First-principles data

According to DFT-PBEsol, wurtzite indium arsenide (space group P63mc, #186) has a lowest zone-center optical phonon frequency (negative if imaginary) of 38.33 cm^-1. According to PBE0, LiHS (space group Ama2) has a lowest zone-center optical phonon frequency (negative if imaginary) of 133.7 cm^-1. At the rVV10 level, ZrTa3Si4Te4 (space group I4mm, #107) shows a lowest zone-center optical phonon frequency (negative if imaginary) of 67.19 cm^-1. At the DFT-PBEsol level, Sc2ZrZn (space group P4/mmm) shows a lowest zone-center optical phonon frequency (negative if imaginary) of 124.1 cm^-1. At the DFT-PBEsol level, CdZn3Se4 (space group R3m) shows a lowest zone-center optical phonon frequency (negative if imaginary) of 33.08 cm^-1, a lattice thermal conductivity at 300 K, averaged over x, y and z of 6.407 W m-1 K-1, a lattice contribution to the thermal conductivity normal to the c axis at 300 K of 7.106 W m-1 K-1 and a directionally averaged lattice thermal conductivity at 300 K without isotope scattering of 6.605 W m-1 K-1. At the DFT (LDA) level, rock salt zinc oxide (uniaxial strain ∥ [001]: -1%) shows a lowest zone-center optical phonon frequency (negative if imaginary) of 229.3 cm^-1. According to DFT-HSE06, IrPt3Rh4 (space group R-3m, #166) (at 1.5 GPa) has a lowest zone-center optical phonon frequency (negative if imaginary) of 109.4 cm^-1. At the MACE-MPA-0 (machine-learned potential) level, VCu3 (space group Pm-3m, #221) shows a lowest zone-center optical phonon frequency (negative if imaginary) of 137.3 cm^-1. At the DFT (LDA) level, RbK5P2 (space group P3m1, #156) shows a lowest zone-center optical phonon frequency (negative if imaginary) of 53.74 cm^-1. According to DFT-r2SCAN, RbRhTe2 (space group P-3m1, #164) has a lowest zone-center optical phonon frequency (negative if imaginary) of 63.36 cm^-1, a lattice thermal conductivity at 300 K, averaged over x, y and z of 3.888 W m-1 K-1, a lattice contribution to the thermal conductivity normal to the c axis at 300 K of 4.960 W m-1 K-1, a κL along the c axis at 300 K of 1.742 W m-1 K-1 and a directionally averaged lattice thermal conductivity at 300 K without isotope scattering of 3.941 W m-1 K-1. At the DFT-r2SCAN level, WAl2 (space group Cmcm, #63) (at 1.5 GPa) shows a lowest zone-center optical phonon frequency (negative if imaginary) of 130.7 cm^-1. At the DFT-HSE06 level, NbNi4Ga (space group C2/m, #12) (remark: doubtful: it relaxed to a cell whose proportions differ from the given one's by over 8%) shows a lowest zone-center optical phonon frequency (negative if imaginary) of 105.0 cm^-1.